We ran r²SCAN+rVV10 on the band of the C-H stretch of CH2 bonded to two C (mixed with the symmetric C-H stretch of CH2 bonded to two C; one mode per cell) at the reacting site after the step O-H* + Ir(MeCp)(chd) → O-Ir(chd)* + MeCpH (chd = 1,3-cyclohexadiene) on alpha-cristobalite SiO2 (101) surface carrying 4.9 × 10¹⁴ single silanols/cm² (1.6 nm² cell) (remark: not checked against measurements; the product may have lower forms) and found that its infrared intensity per cell for polarization perpendicular to the surface is 3.3 km/mol.